Pt$_{10}$As$_3$Te$_{17}$ in P-1, triclinic, (001) facet; r2SCAN meta-GGA (remark: on the As3Te7 side of (001), next to As); barrier to splitting gaseous H2S in r2SCAN: 0.27 eV; barrier to splitting adsorbed H2S in r2SCAN: 0.41 eV; transition-state energy for splitting H2S in r2SCAN: 0.27 eV; energy of H2S's fragments side by side in r2SCAN: -0.51 eV
Pt$_2$Ni$_2$As$_5$ in P-6m2, hexagonal, (0001) facet; r2SCAN meta-GGA (remark: on (0001), next to As); barrier to splitting gaseous H2S in r2SCAN: 0.31 eV; barrier to splitting adsorbed H2S in r2SCAN: 0.47 eV; transition-state energy for splitting H2S in r2SCAN: 0.31 eV; energy of H2S's fragments side by side in r2SCAN: -0.47 eV